Simulation summary

## ordered ReGe0.5Si0.5 (P-6m2)
r²SCAN, with independent particles results
imaginary part of the film's refractive index at 193 nm: 2.41
Re(ñ) of the film at 193 nm: 2.60
layer thickness d (OD = 3, λ = 193 nm): 42 nm

## BiZn4Sb7O16 (Pm)
r²SCAN+rVV10 with the gap of HSE06, with independent particles results
imaginary part of the film's refractive index at 193 nm: 1.15
Re(ñ) of the film at 193 nm: 2.03